Bi6Se4S2Te3 (Cm, #8) by rev-vdW-DF2 => effective mass of electrons 0.17 m_e
Sb6S2Se2Te5 (P-1, #2), neutral Se antisite on the Sb site (next to 1 S), simulation box of 30 atoms by PBEsol+D3(BJ) => electronic density of states near the Fermi level (within about 0.4 eV) 0.176 states/eV per atom
Ga6As5Sb (Pmm2) by r2SCAN+SOC => calculated widest DOS gap near the Fermi level E_F 0.426 eV, calculated energy gap between occupied and unoccupied states 0.426 eV
TiAl3 (I4/mmm, #139) by LAK => electronic density of states near the Fermi level (within about 0.4 eV) 0.342 states/eV per atom
(101)-oriented Zr2Ni2Sb surface (P4/mbm, #127), 9.6 Å slab by HSEsol => calculated band-gap energy 0.00 eV
(010)-oriented Ca2Zn3In surface (Cm, #8), 4.5 Å slab by r2SCAN meta-GGA => specific surface energy 0.91 J m⁻²
Y3RuO7 (C2221), Co substituting for Ru, 1 in 4 by DFT (PBEsol) (remark: not the ground state; doubtful: the cells may be in different spin or electronic states, so their differences needn't come from the stated change) => energy of substitution 1.06 eV
SnGeSi4 (P-3m1, #164), In-on-Sn substitution, site fraction 1/6 by OFR2 => electronic density of states near the Fermi level (within about 0.4 eV) 0.091 states/eV per atom